Simulation summary

m-Hf0.5Zr0.5O2 (011) slab in vacuum (P21/c, 8 cation layers), Hf and Zr in alternate planes, with 1 × (O replaced by 2 F) on each face per 38 Å² cell / r2SCAN+rVV10 (remark: not checked against measurements) / interlayer relaxation between cation layers 7 and 8 relative to the bulk (numbered from the surface with the higher vacuum level) -7.3 %
a free-standing (111) film of 8 cation layers cut from polar orthorhombic (Pca21) ZrO2, polar axis c, with 4 H2O taken up on each face per 46 Å² cell / r2SCAN+rVV10 (remark: not checked against measurements) / deviation of the cation interplanar spacing d_7,8 from its bulk value (planes indexed from the surface with positive polarization charge) 0.1 %
Pca2_1 HfO2 (011) slab in vacuum (8 cation layers), polar axis c, with 4 H2O taken up on each face per 37 Å² cell / r2SCAN+rVV10 (remark: not checked against measurements) / deviation of the cation interplanar spacing d_7,8 from its bulk value (planes indexed from the surface with positive polarization charge) 0.5 %